Simulation summary

| Formula | System | Functional | Remark | Electron capture barrier E_b (classical, CCD, initial charge state q = -2) [eV] | Marcus activation energy for electron capture by the defect in charge state -2 [eV] |
|---|---|---|---|---|---|
| monoclinic HfO₂ | substitutional Pd on the Hf site, spin state with total moment 0 μB for defect charge -2 and 1 μB for defect charge -3 | DFT-HSE06 | such barriers missed their lab check, and real ones can be far lower | 0.00 | 0.00 |